{"formula": "bare Ru(0001)", "case": "reaction HfCl4 → HfCl3* + Cl* at a full inhibitor layer of N,N-dimethylaniline (bound by PhNMe2 → C8H10N* + ½ H2; 1.9 per nm²), 1.57 nm² cell", "xc": "r2SCAN+rVV10", "remark": "not checked against measurements; the inhibitors move aside, over an unknown barrier; the top may be a constrained point on the way into the layer", "energy of the transition state with respect to the separated reactants [eV]": 0.88, "shift of the transition-state energy by the inhibitor, inhibited less uninhibited surface, each at its best site [eV]": 3.70}
{"formula": "W (110), bare", "case": "reaction SiH2(NEt2)2 → SiH(NEt2)2* + H* (SiH2(NEt2)2 = bis(diethylamino)silane) at a full inhibitor layer of aniline (bound by aniline → C6H6N* + ½ H2; 2.0 per nm²), less one molecule per cell,, simulation cell cross-section 1.48 nm²", "xc": "rev-vdW-DF2//r2SCAN+rVV10", "remark": "not checked against measurements", "energy of the transition state with respect to the separated reactants [eV]": -3.46, "Ea from the adsorbed state [eV]": 0.14, "shift of the transition-state energy by the inhibitor, inhibited less uninhibited surface, each at its best site [eV]": -0.06, "ΔE, separated reactants → adsorbed products [eV]": -3.62}
{"formula": "bare (100) face of TiN", "case": "reaction [C5H7O2]* + Ru(C6H6)(chd) → [C5H7O2]Ru(C6H6)* + chd (Ru(C6H6)(chd) = (benzene)(1,3-cyclohexadiene)ruthenium) at a full inhibitor layer of acetylacetone (enol) (bound by Hacac → C5H7O2* + ½ H2; 3.4 per nm²), simulation cell cross-section 1.78 nm²", "xc": "rev-vdW-DF2//r2SCAN+rVV10", "remark": "not checked against measurements; from a constrained structure, not a true saddle", "energy of the transition state with respect to the separated reactants [eV]": 4.99}
{"formula": "amorphous HfO2 with 6.7 OH per nm²", "case": "reaction O-H* + MoO2Cl2 → O-MoO2Cl* + HCl at a full inhibitor layer of (dimethylamino)trimethylsilane (bound by SiMe3(NMe2) + H* → SiC3H9* + C2H7N; 2.5 per nm²), 1.19 nm² cell", "xc": "HSE06-D3(BJ)//r2SCAN+rVV10", "remark": "not checked against measurements; an unconfirmed saddle; one patch of a glass that a learned potential made", "energy of the transition state with respect to the separated reactants [eV]": -0.58, "Ea from the adsorbed state [eV]": 0.85, "shift of the transition-state energy by the inhibitor, inhibited less uninhibited surface, each at its best site [eV]": 0.57}
{"formula": "amorphous SiO2 surface bearing 4.1 OH groups per nm²", "case": "reaction [C2H3O2]* + Mo(NtBu)2(NMe2)2 → NMe2* + [C2H3O2]Mo(NtBu)2(NMe2) (Mo(NtBu)2(NMe2)2 = bis(tert-butylimido)bis(dimethylamido)molybdenum) at a full inhibitor layer of acetic acid (bound by AcOH + OH* → C2H3O2* + H2O; 3.4 per nm²), less one molecule per cell,, simulation cell cross-section 1.45 nm²", "xc": "optB88-vdW//r2SCAN+rVV10", "remark": "not checked against measurements; an unconfirmed saddle; one patch of a glass that a learned potential made; the slab has a lower form", "energy of the transition state with respect to the separated reactants [eV]": -0.35, "Ea from the adsorbed state [eV]": 0.95}
{"formula": "amorphous Al2O3 surface bearing 7.2 OH groups per nm²", "case": "reaction O-H* + PH3 → O-PH2* + H2, simulation cell cross-section 1.11 nm²", "xc": "optB88-vdW//r2SCAN+rVV10", "remark": "r2SCAN+rVV10 missed its lab check on barriers; one patch of a glass that a learned potential made; other bonds change too; the slab has a lower form", "energy of the transition state with respect to the separated reactants [eV]": 1.88}
{"formula": "non-crystalline Si3N4 with 4.3 surface NH2 and 4.3 surface NH per square nanometer", "case": "reaction Ru(tmm)(CO)3 → Ru(tmm)(CO)2* + CO (Ru(tmm)(CO)3 = tricarbonyl(trimethylenemethane)ruthenium) at a full inhibitor layer of acetylacetone (enol) (bound by Hacac + NH2* → C5H7O2* + NH3; 3.4 per nm²), simulation cell cross-section 1.16 nm²", "xc": "HSE06-D3(BJ)//r2SCAN+rVV10", "remark": "not checked against measurements; from a constrained structure, not a true saddle; its edge-sharing tetrahedra may be unusually reactive; one patch of a glass that a learned potential made; the slab has a lower form", "energy of the transition state with respect to the separated reactants [eV]": 6.04, "Ea from the adsorbed state [eV]": 6.54, "shift of the transition-state energy by the inhibitor, inhibited less uninhibited surface, each at its best site [eV]": 5.20}
{"formula": "Cu2O(100) with 5.6 bridging OH per nm² (a model of copper's native oxide)", "case": "reaction [C6H6N]* + HfCl4 → Cl* + [C6H6N]HfCl3 at a full inhibitor layer of aniline (bound by aniline + OH* → C6H6N* + H2O; 4.2 per nm²), 1.43 nm² cell", "xc": "r2SCAN+rVV10", "remark": "not checked against measurements; from a constrained structure, not a true saddle", "energy of the transition state with respect to the separated reactants [eV]": 0.87, "Ea from the adsorbed state [eV]": 1.37}
{"formula": "Cu (111), bare", "case": "reaction Ru(EtCp)2 → C14H17Ru* + H* (by C-H scission; Ru(EtCp)2 = bis(ethylcyclopentadienyl)ruthenium) at a full inhibitor layer of diethyl sulfide (bound by Et2S → C4H9S* + ½ H2; 2.7 per nm²), simulation cell cross-section 1.48 nm²", "xc": "optB88-vdW//r2SCAN+rVV10", "remark": "not checked against measurements; an unconfirmed saddle; the inhibitors move aside, over an unknown barrier", "energy of the transition state with respect to the separated reactants [eV]": 1.04, "Ea from the adsorbed state [eV]": 1.90, "shift of the transition-state energy by the inhibitor, inhibited less uninhibited surface, each at its best site [eV]": 0.86}
{"formula": "amorphous TiO2 surface bearing 4.1 OH groups per nm²", "case": "reaction O-H* + HfCl4 → O-HfCl3* + HCl at a full inhibitor layer of bis(dimethylamino)dimethylsilane (bound by SiMe2(NMe2)2 + H* → SiC4H12N* + C2H7N; 2.0 per nm²), less one molecule per cell,, simulation cell cross-section 1.46 nm²", "xc": "optB88-vdW//r2SCAN+rVV10", "remark": "not checked against measurements; from a constrained structure, not a true saddle; one patch of a glass that a learned potential made", "energy of the transition state with respect to the separated reactants [eV]": -1.41, "Ea from the adsorbed state [eV]": 0.40, "shift of the transition-state energy by the inhibitor, inhibited less uninhibited surface, each at its best site [eV]": -0.03}
{"formula": "Mo (110), bare", "case": "reaction Ru(tmm)(CO)3 → Ru(tmm)(CO)2* + CO* (Ru(tmm)(CO)3 = tricarbonyl(trimethylenemethane)ruthenium) at a full inhibitor layer of bis(dimethylamino)dimethylsilane (bound by SiMe2(NMe2)2 → SiC6H17N2* + ½ H2; 2.0 per nm²), less one molecule per cell,, simulation cell cross-section 1.54 nm²", "xc": "rev-vdW-DF2//r2SCAN+rVV10", "remark": "not checked against measurements; an unconfirmed saddle; the inhibitors move aside, over an unknown barrier", "energy of the transition state with respect to the separated reactants [eV]": -4.46, "Ea from the adsorbed state [eV]": 0.37, "shift of the transition-state energy by the inhibitor, inhibited less uninhibited surface, each at its best site [eV]": 0.29}